{"compound": "the reaction O2* → 2 O* on Si-terminated Mo3Si(110)", "method": "rev-vdW-DF2", "remark": "not checked against measurements", "reaction energy (each species adsorbed separately) [eV]": -3.67}
{"compound": "the reaction PO* → O* + P* on Al/Ir-terminated IrAl(110)", "method": "optB88-vdW//rev-vdW-DF2", "remark": "not checked against measurements", "reaction energy (each species adsorbed separately) [eV]": -0.01}
{"compound": "amorphous SiO2 surface bearing 4.1 OH groups per nm²", "system": "reaction O-H* + O-AlCl2* → (O)2AlCl* + HCl (later ligand exchange; following O-H* + AlCl3 → O-AlCl2* + HCl; the grafted Al is bonded to one O and one OH of the surface), slab model with a 1.45 nm² lateral cell", "method": "ωB97M-V//r²SCAN+rVV10 with a CCSD(T) cluster correction", "remark": "not checked against measurements; one patch of a glass that a learned potential made; other bonds change too", "reaction energy (to the separated products) [eV]": 1.78, "reaction energy (to the adsorbed products, before desorption) [eV]": 1.06, "desorption energy of the gaseous product [eV]": 0.72}
{"compound": "Cl loss from SiClCH3* to give SiCH3* and Cl* on the Si-terminated (210) facet of TiSi (axis convention b < c < a)", "method": "RPBE//rev-vdW-DF2", "remark": "not checked against measurements", "reaction energy (each species adsorbed separately) [eV]": 0.28}